trigonal Si3Ge2Sn (P3m1, No. 156) / PBE (remark: without LO-TO splitting) / highest zone-center phonon 433 cm-1
tetragonal LaNi2P2 (I4/mmm, No. 139), neutral vacancy on the La sublattice (V_La), 25-atom simulation cell / PBE / mean outward shift of the defect site's first shell of neighbours -0.015 Å / largest shift of a host atom 0.045 Å
monoclinic Ga3Te2Se (Cm, No. 8) / PET-OMat-S+D3(BJ) (machine-learned potential) / lowest optical phonon at the zone centre (negative if imaginary) 37.57 cm⁻¹
hexagonal NbWS2Se2 (P-6m2, No. 187), neutral vacancy on the Se sublattice (V_Se), 24-atom simulation cell / GFN1-xTB (tight binding) / density of states within about 0.4 eV of the Fermi level 0.473 states/eV per atom
Li2AlGa2As (P3m1), (11-20) surface, 4.3 Å film / PBEsol / mean distance to the nearest neighbour 2.569 Å / distance between the film's outermost nuclei 2.738 Å / shortest distance between two atoms 2.505 Å
alpha-cristobalite SiO2, (100) facet, 10.0 Å thick film / LDA (remark: doubtful: it includes the strain energy of another functional's geometry) / surface energy 2.23 J/m2 [experimental value: SiO2 (amorphous): mean surface energy 0.259 J/m² (296 K, surface in air, HF solution calorimetry)]
SrCa2MgPb2 (Pmn21), (100) surface, 5.1 Å film / PBEsol / ionization potential 1.71 eV
Zn4S2SeTe (Cm) / PBE / formation energy -0.67 eV/atom